First-principles data

Calculations on the Ti(0001)/SrHfO₃(001) interface with r2SCAN+rVV10 yield an interlayer distance at the interface of 1.16 Å.

Calculations on the Nb(110)/ZrO2-terminated BaZrO₃(001) interface with r2SCAN+rVV10 yield an interlayer distance at the interface of 2.15 Å.

With r2SCAN+rVV10, we obtain for Ir(001) on HfO2(001) (tetragonal zirconia structure) an interlayer distance at the interface of 1.67 Å.

With r2SCAN+rVV10, we obtain for the RuAl(110)/LaScO₃(010) interface an interlayer distance at the interface of 1.52 Å.

With r2SCAN+rVV10, we obtain for the Ir(111)/LiF(001) interface an interlayer distance at the interface of 3.01 Å.

With r2SCAN+rVV10, we obtain for Ru(0001) on Sc2Si2O7(111) (thortveitite structure) an interlayer distance at the interface of 2.05 Å.

Calculations on the Au(001)/corundum-type Ga₂O₃(0001) interface with r2SCAN+rVV10 yield an interlayer distance at the interface of 2.13 Å.

Calculations on the Mo(110)/ZnO(112̄0) interface with r2SCAN+rVV10 yield an interlayer distance at the interface of 1.33 Å.

Calculations on the Re(0001)/baddeleyite-type ZrO₂(1̄11) interface with r2SCAN+rVV10 yield an interlayer distance at the interface of 1.66 Å.

Calculations on the Sn(100)/corundum-type Al₂O₃(0001) interface with r2SCAN+rVV10 yield an interlayer distance at the interface of 2.46 Å.

Calculations on Mo(110) on Sr-ended SrHfO3(010) (orthorhombic perovskite structure) with r2SCAN+rVV10 yield an interlayer distance at the interface of 2.41 Å.

Calculations on the Au(111)/BaO(001) interface with r2SCAN+rVV10 yield an interlayer distance at the interface of 2.92 Å.

With r2SCAN+rVV10, we obtain for the Co(0001)/BaSO₄(001) interface an interlayer distance at the interface of 2.25 Å.

With r2SCAN+rVV10, we obtain for the Mo(110)/rutile-type TiO₂(101) interface an interlayer distance at the interface of 1.46 Å.

Calculations on the Cr(110)/tetragonal zirconia-type ZrO₂(101) interface with r2SCAN+rVV10 yield an interlayer distance at the interface of 1.35 Å.

With r2SCAN+rVV10, we obtain for Zr(0001) on Li2O(110) (antifluorite structure) an interlayer distance at the interface of 2.29 Å.